Task: estimate the RPBE//r2SCAN+rVV10 result for HCl-modified GaN(0001) (7.6 HCl adsorbed per nm², top Ga initially 75% OH-capped and 25% H<sub>2</sub>O-capped) (1.05 nm² supercell) (remark: a rebuilt layer, which a real surface needn't reach; the polar slab has an unscreened field; the starting surface has a lower form).
Answer: change in the vacuum level from the unmodified surface, with potentials aligned deep in the slab 1.28 eV

Task: estimate the r2SCAN+rVV10 result for the α-quartz SiO<sub>2</sub>(0001) surface bearing 9.7 F/nm², after uptake of 5.6 HF/nm² (1.44 nm² supercell) (remark: a rebuilt layer, which a real surface needn't reach).
Answer: change in the vacuum level from the unmodified surface, with potentials aligned deep in the slab 0.29 eV

Task: estimate the HSE06//r2SCAN+rVV10 result for a reconstructed hydroxylated tetragonal SrTiO<sub>3</sub>(001), SrO-terminated, with OH bridging two Sr and lattice OH, after adsorbing 5.0 HCl per nm² (1.21 nm² supercell) (remark: a rebuilt layer, which a real surface needn't reach).
Answer: change in the vacuum level from the unmodified surface, with potentials aligned deep in the slab 1.51 eV

Q: What does rev-vdW-DF2//r2SCAN+rVV10 give for fluorinated monoclinic ZrO<sub>2</sub>(001) with a bridging F coverage of 7.5 per nm², in which 2.8 O per nm² have been replaced by 2 F each (1.07 nm² supercell) (remark: a rebuilt layer, which a real surface needn't reach)?
A: The change in the vacuum level from the unmodified surface, with potentials aligned deep in the slab is 0.89 eV.

Q: What does HSE06//r2SCAN+rVV10 give for Ge(110), H-capped at every top Ge atom, with Cl in place of 6.6 H per nm² (1.36 nm² supercell) (remark: r2SCAN+rVV10 missed its lab check on level shifts)?
A: The change in the vacuum level from the unmodified surface, with potentials aligned deep in the slab is 1.64 eV.

Q: What does HSE06//r2SCAN+rVV10 give for initially bare GaAs(110), after adsorbing 11.8 F per nm² (1.35 nm² cell) (remark: a rebuilt layer, which a real surface needn't reach; r2SCAN+rVV10 missed its lab check on level shifts)?
A: The change in the vacuum level from the unmodified surface, with potentials aligned deep in the slab is 1.83 eV.

Q: What does HSE06//r2SCAN+rVV10 give for hydroxylated m-HfO<sub>2</sub>(001) [7.6 bridging OH nm⁻², 1.9 OH nm⁻² → Br] (1.05 nm² supercell)?
A: The change in the vacuum level from the unmodified surface, with potentials aligned deep in the slab is 0.42 eV.

Q: What does r2SCAN+rVV10 give for initially bare 4H-SiC(11-20) after adsorption of 29.8 O per nm² (1.07 nm² supercell) (remark: a rebuilt layer, which a real surface needn't reach; this method missed its lab check on level shifts)?
A: The change in the vacuum level from the unmodified surface, with potentials aligned deep in the slab is 1.44 eV.

Task: estimate the r2SCAN+rVV10 result for hydroxylated MgO(111), with 13.1 bridging OH per nm², after replacing 13.1 OH per nm² by Cl (0.92 nm² cell) (remark: a rebuilt layer, which a real surface needn't reach).
Answer: change in the vacuum level from the unmodified surface, with potentials aligned deep in the slab 4.25 eV

Task: estimate the HSE06//r2SCAN+rVV10 result for an originally bare rutile-type GeO<sub>2</sub>(110) slab with 5.6 O nm⁻² removed and 2 Cl added in place of each (1.07 nm² supercell) (remark: a rebuilt layer, which a real surface needn't reach; sensitive to the slab's thickness).
Answer: change in the vacuum level from the unmodified surface, with potentials aligned deep in the slab -0.71 eV

Q: What does HSE06//r2SCAN+rVV10 give for HF-dosed β-Si<sub>3</sub>N<sub>4</sub>(0001) with 6.0 nm⁻² OH and 6.0 nm⁻² NH, at HF coverage 1.3 nm⁻² (1.50 nm² supercell) (remark: a rebuilt layer, which a real surface needn't reach; the starting surface has a lower form)?
A: The change in the vacuum level from the unmodified surface, with potentials aligned deep in the slab is -1.11 eV.

Task: estimate the HSE06//r2SCAN+rVV10 result for initially bare Si(111), with adatoms and rest atoms (2×2), after adsorbing 5.2 F per nm² (1.53 nm² cell) (remark: a rebuilt layer, which a real surface needn't reach; r2SCAN+rVV10 missed its lab check on level shifts).
Answer: change in the vacuum level from the unmodified surface, with potentials aligned deep in the slab 0.97 eV